First-principles data

With ωB97X-D3(BJ), we obtain for gaseous WCl5(C2H4)⁻ (triplet, anion of: pentachloro(ethylene)tungsten) a largest angle subtended at W by two Cl atoms of 178 deg.

With ωB97X-D3(BJ), we obtain for gaseous WPhCl5⁺ (doublet, cation of: pentachloro(phenyl)tungsten) a largest angle subtended at W by two Cl atoms of 174 deg.

With ωB97X-D3(BJ), we obtain for gaseous WCl5(C2H4)⁺ (singlet, cation of: pentachloro(ethylene)tungsten) a largest angle subtended at W by two Cl atoms of 171 deg.

Calculations on gaseous WCl5(C2H4) (name: pentachloro(ethylene)tungsten) with ωB97X-D3(BJ) yield a largest angle subtended at W by two Cl atoms of 179 deg.